DFT results

r²SCAN run on TaFeSi (space group Pnma, no. 62) finished: magnetic moment = 0.0 μB/atom